We ran r2SCAN+rVV10 on the etch step (*Si)2SiBr2 + HBr(g) → (*Si)SiBr3 + *SiH (HBr breaking the Si-Si back bond; once the site has reacted with 1 HBr) on Si(111) with a single hydrogen atom chemisorbed on each first-layer silicon atom (1.15 nm² cell) (remark: not checked against measurements) and found that its E_ads = E(surface + reactant) − E(surface) − E(reactant) is -0.23 eV and its energy change on forming the product from the separated reactants at the most favourable site identified is -0.39 eV.
When the etch step (*Ge)2(*GeF)GeF + H2O(g) → (*Ge)2(*GeF)Ge(OH) + HF(g) (H2O replacing F) on fluorine-passivated Ge(100)-2×1 surface with one fluorine atom on each dimer atom (1.28 nm² cell) is calculated with r2SCAN+rVV10 (remark: not checked against measurements), the E_ads = E(surface + reactant) − E(surface) − E(reactant) is -0.76 eV, the ΔE (separated reactants → separated products) is 0.15 eV, the reaction energy from separated reactants to adsorbed products is -0.52 eV and the desorption energy E_des of the volatile product is 0.66 eV.
We ran rev-vdW-DF2//r2SCAN+rVV10 on the etch step (*N)2(*NH)SiF + H2O(g) → (*N)2SiF(OH)···*NH2 (H2O adding across the Si-N back bond (to *NH)) on amorphous Si3N4 slab bearing 4.3 NH2 and 4.3 NH per square nanometer of surface (at the Si that starts bonded to F at 1.61, N at 1.70, N at 1.78 and N at 1.82 Å, 1.16 nm² cell) (remark: not checked against measurements; one patch of a glass that a learned potential made; one site of one small amorphous model; the surface is metastable, as it has a lower form) and found that its E_ads = E(surface + reactant) − E(surface) − E(reactant) is -0.65 eV.
We ran r2SCAN+rVV10 on the reaction GeH4(g) + NH2* → NH(GeH3)* + H2(g) (exchange with a surface group; the two bonds swap partners) at a surface Ga atom on GaN (10-10) surface, otherwise clean (a neighbouring N bears H, 1.32 nm² cell) (remark: not checked against measurements) and found that its adsorption energy before reaction, E(adsorbed) − E(separated) is -0.53 eV, its ΔE_rxn from the separated reactants to the separated products is -0.26 eV, its reaction energy from separated reactants to adsorbed products, before desorption is -0.43 eV and its desorption energy E_des (gaseous product) is 0.17 eV.